DFT results

With DFT (PBE), we obtain for a 2D form of HfZrSe$_{4}$ (under an in-plane biaxial strain of +3%) a valence band maximum below the vacuum level of 5.85 eV.

Calculations on a sheet of CdBr2 with DFT (PBEsol) yield a valence band maximum below the vacuum level of 7.17 eV.

Calculations on a sheet of WSeTe (-0.5% uniaxial strain along a shortest lattice vector) with DFT (PBE) yield a valence band maximum below the vacuum level of 4.78 eV.

Calculations on a 2D form of SrSn$_{3}$O$_{4}$ with r2SCAN+D3(BJ) (remark: doubtful) yield a valence band maximum below the vacuum level of 5.62 eV.

Calculations on a 2D form of In$_{3}$Al$_{2}$GaSe$_{4}$Te$_{2}$ (uniaxial strain ε$_{xx}$ = +3%, x ∥ shortest lattice vector) with PBE0@PBE yield a valence band maximum below the vacuum level of 6.44 eV.

With HSE06@PBE, we obtain for a 2D form of moly disulfide (fixed MoSe$_{2}$ cell) (remark: doubtful: the step to a band edge, which was taken from another method's bands, may not hold here) a valence band maximum below the vacuum level of 5.88 eV.

Calculations on a 2D form of Zr$_{2}$S$_{3}$Se with DFT (PBE) yield a valence band maximum below the vacuum level of 6.10 eV.

Calculations on a 2D form of HfZrO$_{3}$Te with HSE06@PBE (remark: doubtful) yield a valence band maximum below the vacuum level of 5.14 eV.

Calculations on a 2D form of molybdenum(IV) selenide with revPBE yield a valence band maximum below the vacuum level of 5.24 eV.

Calculations on a 2D form of TiSeTe with DFT (r2SCAN) (remark: doubtful) yield a valence band maximum below the vacuum level of 5.46 eV.

Calculations on a 2D form of SnSb$_{2}$Te$_{4}$ with vdW-DF yield a valence band maximum below the vacuum level of 5.16 eV.

Calculations on a 2D form of Mg$_{2}$Cd$_{2}$I$_{5}$Cl$_{3}$ with hybrid DFT (HSE06) yield a valence band maximum below the vacuum level of 6.74 eV.

With DFT (PBEsol), we obtain for a 2D slab of ScLaGeI₂ (remark: doubtful) a valence band maximum below the vacuum level of 4.66 eV.

Calculations on a 2D form of In$_{2}$AlGaSe$_{2}$Te$_{2}$ with PBE+D3(BJ) (remark: doubtful) yield a valence band maximum below the vacuum level of 5.61 eV.

Calculations on a 2D form of In$_{4}$Se$_{3}$S with DFT (PBE) (remark: doubtful) yield a valence band maximum below the vacuum level of 5.98 eV.

With r2SCAN+rVV10, we obtain for a 2D form of HgNiCl$_{4}$ a valence band maximum below the vacuum level of 7.50 eV.

With DFT (LDA), we obtain for a 2D form of Bi$_{2}$Sb$_{2}$SeS$_{2}$Te$_{3}$ a valence band maximum below the vacuum level of 5.66 eV.

With rev-vdW-DF2, we obtain for a 2D form of antimonyl bromide a valence band maximum below the vacuum level of 6.97 eV.

Calculations on a 2D form of BiSbTe$_{3}$ (under an in-plane biaxial strain of +3%) with HSE06@PBE (remark: doubtful) yield a valence band maximum below the vacuum level of 5.42 eV.

Calculations on a 2D form of germanium(II) selenide with hybrid DFT (HSE06) yield a valence band maximum below the vacuum level of 4.43 eV.

Calculations on a sheet of In8Te4Se3S (+1.5% biaxial strain in its plane) with PBE0@PBE (remark: doubtful) yield a valence band maximum below the vacuum level of 6.17 eV.

With BLYP, we obtain for a sheet of TiSTe (+1% uniaxial strain along a shortest lattice vector) (remark: doubtful) a valence band maximum below the vacuum level of 4.70 eV.

With HSEsol, we obtain for a 2D form of zirconium disulphide (fixed PtS$_{2}$ cell) a valence band maximum below the vacuum level of 6.81 eV.

With DFT (r2SCAN), we obtain for a 2D form of Hf$_{2}$ZrS$_{2}$Se$_{4}$ (uniaxial strain of +1.5% in the sheet plane, transverse to the shortest primitive vector) (remark: doubtful) a valence band maximum below the vacuum level of 6.11 eV.